We ran PW91 on a freestanding sheet of Ga5AlSe5S (remark: doubtful: it includes the strain energy of another functional's geometry) and found that its energy of mixing from Al6Se5S and Ga6Se5S as such sheets is -7.641 meV/atom.